Computed values

Q: What does r2SCAN meta-GGA give for monoclinic In4Mg4Ge (Cm)?
A: The Ge-site bond length averaged over the 12 nearest neighbours is 3.206 Å.